r²SCAN predicts that CaMgGe in P-62m (uniaxially strained by +0.8% along [0001]) (remark: doubtful: the gap is so narrow that the bands may be crossed or inverted) has a calculated direct band gap of 0.060 eV.
AM05 predicts that La2PdNiBi2 in P-6m2 (using the La2PdNiSb2 cell parameters) has an electronic density of states near the Fermi level (within about 0.2 eV) of 0.602 states/eV per atom.
HSEsol gives ordered PbS0.4Se0.2Te0.4 in I4mm a calculated band-gap energy of 0.87 eV.
PBEsol predicts that Ti5Nb in Amm2 (-1% uniaxial strain along [001]) has an average volume per atom of 16.7 Å³ per atom.
PBEsol predicts that Ca3ScPt4 in P4/mmm (remark: doubtful) has an electronic density of states near the Fermi level (within about 0.2 eV) of 0.483 states/eV per atom.
PET-OMAD-S (machine-learned potential) gives Sn5SiGe6 in P3m1 an elastic modulus C44 of 22.56 GPa, a Voigt-Reuss-Hill Poisson ratio ν_VRH of 0.287, an empirically estimated Vickers hardness of 3.907 GPa, a polycrystalline longitudinal sound velocity of 4.021 km/s, a polycrystalline transverse sound velocity of 2.196 km/s and a θ_D^el of 242.2 K.
rev-vdW-DF2 predicts that Zr2WTiTe8 in C2/m (-1.5% biaxial strain in the (100) plane) has an average volume per atom of 26.9 Å³ per atom.
HSE06+D3(BJ) gives TaW3S4Se4 in Imm2 (-0.8% biaxial strain in the (010) plane) an average volume per atom of 18.0 Å³ per atom.
r²SCAN gives In4SbAs3Sn4S4 in R3m a heat of formation of -0.27 eV/atom.
HSE06 predicts that Tb3ZrP4 in Cmmm has a calculated band-gap energy of 0.00 eV.
MS2 gives CsKVF2Br4 in I-4m2 a calculated band-gap energy of 1.58 eV.
HSE06+D3(BJ) gives ordered In0.875Ga0.125Se0.5S0.5 in P3m1 a calculated band-gap energy of 1.39 eV.
r²SCAN predicts that ZrCoNiCu in Pmmm (on the lattice of TiCoNiCu) has a bulk elastic modulus of 289 GPa.
PBEsol+DMFT predicts that Mg2RuH6 in Fm-3m (pressure: 12 GPa) has a long-time d-shell moment in the paramagnet (maximum over sites) of 0.051 Bohr magnetons and a largest instantaneous d-shell magnetic moment of 1.182 Bohr magnetons.
optPBE-vdW gives Hf3NbN4 in C2/c (remark: doubtful: it includes the strain energy of another functional's geometry) a heat of formation of -1.70 eV/atom.
PBEsol predicts that Na2SiSe3 in Cmc21 (+1% biaxial strain in the (001) plane, other dimensions held) has a hole conductivity effective mass (directional harmonic mean) of 1.000 m_0, a strain energy of 0.801 meV per atom and an average in-plane stress (σ_xx + σ_yy)/2 (tensile > 0) of 0.604 GPa.
r²SCAN predicts that Ni3Cu7 in C2/m (+1% biaxial strain in the (010) plane) has a lattice parameter along the a axis of 12.88 Å, a cell length b of 3.506 Å, a lattice parameter c of 5.058 Å, a crystallographic density D_x of 9.227 g/cm3, an average nearest-neighbour interatomic distance of 2.493 Å and a shortest bond length from Ni to its first coordination sphere of 2.486 Å.
r²SCAN gives FeCo4Cu8 in C2/m (pressure: 8 GPa) (remark: doubtful: the average over energy may be far from the value at the Fermi level itself, and can even change the other way) an electronic density of states near the Fermi level (within about 0.4 eV) of 0.517 states/eV per atom.
r²SCAN gives CsGa5S8 in C2/m (remark: doubtful) a hole conductivity effective mass (directional harmonic mean) of 0.842 m_0.
MN12-SX gives LiNbTe2 in P63/mmc a calculated direct band gap of 1.274 eV.
PBEsol gives ilmenite-type zinc metatitanate a bulk elastic modulus of 191 GPa.
SevenNet-0 (machine-learned potential) predicts that YPtNi3Pd in Imma (remark: without LO-TO splitting) has a maximum zone-center phonon frequency (no LO-TO splitting) of 316 1/cm.
revTPSS predicts that Cs5AuO2Te in P4/mmm (+0.75% uniaxial strain along [001]) (remark: doubtful) has an electron band mass of 0.59 m_0.
GLLB-SC predicts that Sr2Ca2MgCdP4 in Cm (-1% uniaxial strain along [100]) has a calculated direct band gap of 2.676 eV.